DFT results

Formula & Symmetry & System & Method & Result \\
\hline
(111) diamond cubic Si surface & - & 15.8 Å film, hydrogen-capped & DFT (PBEsol) & electron affinity (EA) 3.93 eV \\
wurtzite GaAs & P63mc & neutral H interstitial, 36-atom cell, As-rich & DFT (PBEsol) & E$_{form}$ 1.67 eV \\